Calculated properties

DFT-PBE predicts that MgGeN2 (space group P3m1, no. 156) has an elastic constant C44 of 54.84 GPa, a Poisson's ratio (Hill average) of 0.268, a longitudinal speed of sound in a polycrystal of 7.234 km/s, a transverse speed of sound in a polycrystal of 4.070 km/s and an elastic Debye temperature of 583.6 K.